Task: estimate the transition-state theory on PBE0-D3(BJ) with Lindemann falloff result for the gas-phase reaction Al(CH3CH(CH2)CH3)2(CH3O) → Al(CH3CH(CH2)CH3)(CH3O)(CH3) + CH3CHCH2 (remark: the same calculation in ωB97M-V missed its lab check on main-group rates).
Answer: log10 of the rate coefficient in s⁻¹ at 300 °C with N2 as bath gas at 100 Pa -1.3